Simulation summary

| Crystal | Symmetry | System | Method | Ionization potential (IP) [eV] |
|---|---|---|---|---|
| (001)-oriented InBiO3 surface | Pnma, #62 | t_film = 11.2 Å | DFT (r2SCAN) | 5.23 |
| (010)-oriented ZnCd2MgO4 surface | C2/m, #12 | t_film = 4.7 Å | hybrid DFT (HSE06) | 4.97 |
| Ca2SiO4 | C2/c | (001) surface, 14.9 Å film | WC | 6.48 |
| (010)-oriented NiCs2Po2 surface | Immm, #71 | t_film = 8.4 Å | HSE12 | 4.06 |